Simulation summary

Crystal & System & Functional & Remark & Defect level (+2/+1) above E$_{V}$ of 4H-SiC [eV] \\
\hline
near-interface O vacancy in SiO$_{2}$/4H-SiC(1$\bar{1}$00) & 1.3 Å into the amorphous SiO2 from interface 1, at a site bonded to 2 Si & TASK & one site in one model; a metastable level in HSE06; its rebonding leaves an atom further out short of a bond; not converged with the cell's size; the same calculation in HSE06 missed its lab check & 0.45 \\